Calculations on the reaction Al* + 3 F* + NH3(g) → Al vacancy + AlF3(NH3)(g) at a top Al atom (originally bonded to 6 F) on α-AlF3(01-12) at its sixfold site (1.92 nm² cell) with r2SCAN+rVV10 (remark: not checked against measurements) yield an overall reaction energy, normalized per atom removed of 3.89 eV.
Calculations on the etch reaction CdF2(s) + 2 HBr(g) → CdBr2(g) + 2 HF(g) of CdF2 (bulk) (Fm-3m) with HSE06-D3(BJ)//r2SCAN+rVV10 (remark: only r2SCAN+rVV10 has a lab check's verdict) yield an overall reaction energy, normalized per atom removed of 0.57 eV.
With HSE06-D3(BJ)//r2SCAN+rVV10, we obtain for the reaction Zr* + 4 F* + 4 CH4(g) → Zr vacancy + Zr(CH3)4(g) + 4 HF(g) at a top Zr atom (originally bonded to 6 F; already out on the surface, 6.4 Å from its lattice site) on fluorinated (-111) surface of monoclinic ZrO2 with 18.0 F atoms per nm² (1.33 nm² supercell with the surface rebuilt) (remark: r2SCAN+rVV10 missed its lab check on which materials etch; the surface has many rebuilt forms, and lower ones may exist; the surface is metastable, as it has a lower form) an overall reaction energy, normalized per atom removed of 11.98 eV.
With RPBE//r2SCAN+rVV10, we obtain for the reaction Zr* + 4 F* + 3 NH3(g) → ZrF(NH2)3(g) + 3 HF(g) at the added Zr atom (originally bonded to 6 F) on β-ZrF4(100) slab with one ZrF4 unit added (simulation cell with a 1.54 nm² cross-section parallel to the surface) (remark: r2SCAN+rVV10 missed its lab check on which materials etch) an overall reaction energy, normalized per atom removed of 3.66 eV.
With r2SCAN+rVV10, we obtain for the etch reaction SnF4(s) + CH3SH(g) → SnF3(SCH3)(g) + HF(g) of SnF4 (bulk) (I4/mmm) an overall reaction energy, normalized per atom removed of 1.79 eV.
Calculations on the reaction Sn* + 4 F* + 3 Ga(NMe2)3(g) → Sn vacancy + SnF(NMe2)3(g) + 3 GaF(NMe2)2(g) at a top Sn atom (originally bonded to 5 O and 1 F) on SnO2(110) (rutile, fluorinated, F coverage 9.3 nm⁻²) (simulation cell with a 1.29 nm² cross-section parallel to the surface) with r2SCAN+rVV10 (remark: this method missed its lab check on which materials etch; sensitive to the slab's thickness) yield an overall reaction energy, normalized per atom removed of 5.32 eV.
Calculations on the reaction Y* + 3 HCl(g) + 2 pyridine(g) → Y vacancy holding 3 H + YCl3(py)2(g) (py = pyridine) at a top Y atom (originally bonded to 5 O) on bare bixbyite Y2O3(111) (1.94 nm² cell) with ωB97M-V//r2SCAN+rVV10 (remark: not checked against measurements) yield an overall reaction energy, normalized per atom removed of -2.98 eV.